DFT results

We ran r²SCAN+rVV10 on the (102) facet of ScSe₃Tl₃ (space group No. 11) and found that its E_surf is 0.3 J/m2. When Ni₃Sb (space group No. 59) is calculated with r²SCAN, the shear modulus μ is 58 GPa and the elastic modulus is 158 GPa. When Li₇O₆Ta (space group No. 146) is calculated with HSE, the computed lowest direct bandgap is 6.36 eV. We ran HSE on MgFeCrO4 (space group Imma) and found that its Λ at κ_cum/κL = 0.5 (HSE06 phonon BTE, 300 K) is 180.6 nm and its four-phonon scattering fraction for heat-carrying phonons at 300 K (BTE, HSE06) is 3.1 %.